First-principles data

According to r²SCAN, In4B6O15 (space group R3) has an electrons per atom (filled shells, O 2p) of 4.9 and a band centre from the valence band top (filled shells, O 2p) of -2.78 eV.
At the r2SCAN+U level, K2Sr3Mn2(P2O7)3 (space group P21) shows an electrons per atom (filled shells, O 2p) of 5.1 and a band centre from the valence band top (filled shells, O 2p) of -3.69 eV.
According to r²SCAN, Cr4GaAlC2 (space group P-6m2) has an electrons per atom (filled shells, Al 3p) of 2.2, a band centre from the Fermi level (filled shells, Al 3p) of -3.72 eV, an electrons per atom (filled shells, C 2p) of 3.2 and a band centre from the Fermi level (filled shells, C 2p) of -4.92 eV.
According to r2SCAN+rVV10, monoclinic La6Ge3TeSe2 (space group C2/m) has an electrons per atom (filled shells, La 5d) of 2.0, an electrons per atom (filled shells, La 4f) of 0.1, a band centre from the Fermi level (filled shells, La 4f) of -1.27 eV, an electrons per atom (filled shells, Ge 4s) of 1.4, a band centre from the Fermi level (filled shells, Ge 4s) of -7.07 eV and an electrons per atom (filled shells, Ge 4p) of 3.1.
At the r²SCAN level, double perovskite Ba2YSbO6 (space group Fm-3m) shows an electrons per atom (filled shells, Sb 5p) of 1.1, a band centre from the valence band top (filled shells, Sb 5p) of -4.01 eV, an electrons per atom (filled shells, O 2p) of 5.1 and a band centre from the valence band top (filled shells, O 2p) of -1.66 eV.
At the r2SCAN+rVV10 level, tetragonal Ba4P2O (space group I4/mmm) shows an electrons per atom (filled shells, Ba 5p) of 5.9, a band centre from the valence band top (filled shells, Ba 5p) of -13.07 eV, an electrons per atom (filled shells, P 3p) of 4.8, a band centre from the valence band top (filled shells, P 3p) of -0.82 eV, an electrons per atom (filled shells, O 2p) of 5.3 and a band centre from the valence band top (filled shells, O 2p) of -2.76 eV.
According to r²SCAN, monoclinic Sr2In3Ga (space group Cm) has an electrons per atom (filled shells, Ga 4p) of 2.5 and a band centre from the Fermi level (filled shells, Ga 4p) of -2.62 eV.
At the r²SCAN level, RbLiRe2O8 (space group C2/m) shows an electrons per atom (filled shells, Rb 4p) of 6.0, a band centre from the valence band top (filled shells, Rb 4p) of -7.65 eV, an electrons per atom (filled shells, Re 5d) of 3.9, a band centre from the valence band top (filled shells, Re 5d) of -3.91 eV, an electrons per atom (filled shells, O 2p) of 4.7 and a band centre from the valence band top (filled shells, O 2p) of -1.71 eV.
At the r²SCAN level, tetragonal Cu2Ag7 (space group I4/mmm) shows an electrons per atom (filled shells, Cu 3d) of 9.8, a band centre from the Fermi level (filled shells, Cu 3d) of -2.81 eV, an electrons per atom (filled shells, Ag 4d) of 9.9 and a band centre from the Fermi level (filled shells, Ag 4d) of -4.81 eV.
According to r²SCAN, rhombohedral La2Mg16Bi (space group R3m) has an electrons per atom (filled shells, La 5d) of 3.0, a band centre from the Fermi level (filled shells, La 5d) of -1.39 eV, an electrons per atom (filled shells, La 4f) of 0.1, a band centre from the Fermi level (filled shells, La 4f) of -0.84 eV, an electrons per atom (filled shells, Bi 6s) of 1.9 and a band centre from the Fermi level (filled shells, Bi 6s) of -11.42 eV.
According to r²SCAN, hexagonal Dy3CuGeSe7 (space group P63) has an electrons per atom (filled shells, Se 4p) of 4.6 and a band centre from the valence band top (filled shells, Se 4p) of -2.63 eV.
According to r²SCAN, PaNH2 (space group Pmmn) has an electrons per atom (filled shells, Pa 6d) of 2.1, a band centre from the valence band top (filled shells, Pa 6d) of -4.41 eV, an electrons per atom (filled shells, Pa 5f) of 1.5, a band centre from the valence band top (filled shells, Pa 5f) of -2.76 eV, an electrons per atom (filled shells, N 2p) of 3.7 and a band centre from the valence band top (filled shells, N 2p) of -3.54 eV.
At the r2SCAN+U level, monoclinic NiSc2NpO8 (space group C2/m) shows an electrons per atom (filled shells, Np 5f) of 3.5, a band centre from the valence band top (filled shells, Np 5f) of -2.66 eV, an electrons per atom (filled shells, O 2p) of 4.7 and a band centre from the valence band top (filled shells, O 2p) of -2.57 eV.
According to r²SCAN, Ag2Sc2NpS6 (space group C2/m) has an electrons per atom (filled shells, Ag 4d) of 9.8, a band centre from the valence band top (filled shells, Ag 4d) of -3.25 eV, an electrons per atom (filled shells, Sc 3d) of 1.6, an electrons per atom (filled shells, Np 6d) of 2.4, an electrons per atom (filled shells, Np 5f) of 4.0 and a band centre from the valence band top (filled shells, Np 5f) of -0.66 eV.
According to r²SCAN, monoclinic AgPdTi2F11 (space group C2/m) has an electrons per atom (filled shells, Ag 4d) of 9.9, a band centre from the valence band top (filled shells, Ag 4d) of -0.77 eV, an electrons per atom (filled shells, Pd 4d) of 8.2, a band centre from the valence band top (filled shells, Pd 4d) of -2.43 eV, an electrons per atom (filled shells, Ti 3d) of 1.7 and a band centre from the valence band top (filled shells, Ti 3d) of -5.69 eV.
According to r2SCAN+rVV10, C9H21CuIN3 (space group P-1) has an electrons per atom (filled shells, C 2p) of 2.9, a band centre from the valence band top (filled shells, C 2p) of -6.38 eV, an electrons per atom (filled shells, I 5p) of 5.5 and a band centre from the valence band top (filled shells, I 5p) of -2.77 eV.
At the r²SCAN level, La3Al2Si3 (space group Cmcm) shows an electrons per atom (filled shells, La 5d) of 2.3, a band centre from the Fermi level (filled shells, La 5d) of -1.94 eV, an electrons per atom (filled shells, La 4f) of 0.1, a band centre from the Fermi level (filled shells, La 4f) of -1.60 eV, an electrons per atom (filled shells, Al 3p) of 2.1 and a band centre from the Fermi level (filled shells, Al 3p) of -3.08 eV.
At the r²SCAN level, CaNbAl11 (space group C2/m) shows an electrons per atom (filled shells, Nb 4d) of 5.0, a band centre from the Fermi level (filled shells, Nb 4d) of -2.08 eV, an electrons per atom (filled shells, Al 3p) of 2.1 and a band centre from the Fermi level (filled shells, Al 3p) of -3.91 eV.
According to r2SCAN+rVV10, monoclinic C11H16N2O4S (space group P21) has an electrons per atom (filled shells, C 2p) of 2.6, a band centre from the valence band top (filled shells, C 2p) of -5.99 eV, an electrons per atom (filled shells, H 1s) of 0.6, a band centre from the valence band top (filled shells, H 1s) of -6.17 eV, an electrons per atom (filled shells, O 2p) of 4.5 and a band centre from the valence band top (filled shells, O 2p) of -4.60 eV.
According to r²SCAN, Ti2ON2 (space group P1) has an electrons per atom (filled shells, Ti 3d) of 2.1, a band centre from the valence band top (filled shells, Ti 3d) of -3.19 eV, an electrons per atom (filled shells, O 2p) of 4.9, a band centre from the valence band top (filled shells, O 2p) of -3.88 eV, an electrons per atom (filled shells, N 2p) of 4.1 and a band centre from the valence band top (filled shells, N 2p) of -2.48 eV.
At the r²SCAN level, hexagonal Ca3RuIn3Sn2 (space group P-62m) shows an electrons per atom (filled shells, Sn 5s) of 1.5, a band centre from the Fermi level (filled shells, Sn 5s) of -7.26 eV, an electrons per atom (filled shells, Sn 5p) of 3.5 and a band centre from the Fermi level (filled shells, Sn 5p) of -1.94 eV.
According to r²SCAN, GdB3O6 (space group C2/c) has an electrons per atom (filled shells, Gd 5d) of 1.1, a band centre from the valence band top (filled shells, Gd 5d) of -3.20 eV, an electrons per atom (filled shells, Gd 4f) of 7.1, a band centre from the valence band top (filled shells, Gd 4f) of -2.64 eV, an electrons per atom (filled shells, B 2p) of 1.1 and a band centre from the valence band top (filled shells, B 2p) of -5.52 eV.
At the r2SCAN+rVV10 level, InGaAsP (space group R3m) shows an electrons per atom (filled shells, As 4s) of 1.4, a band centre from the valence band top (filled shells, As 4s) of -10.89 eV, an electrons per atom (filled shells, As 4p) of 3.8, a band centre from the valence band top (filled shells, As 4p) of -2.86 eV, an electrons per atom (filled shells, P 3p) of 3.7 and a band centre from the valence band top (filled shells, P 3p) of -3.39 eV.
At the r²SCAN level, rhombohedral LaNiRh2Ga4 (space group R-3m) shows an electrons per atom (filled shells, Rh 4d) of 8.4, a band centre from the Fermi level (filled shells, Rh 4d) of -2.81 eV, an electrons per atom (filled shells, Ga 4s) of 1.1, a band centre from the Fermi level (filled shells, Ga 4s) of -7.07 eV, an electrons per atom (filled shells, Ga 4p) of 2.1 and a band centre from the Fermi level (filled shells, Ga 4p) of -3.62 eV.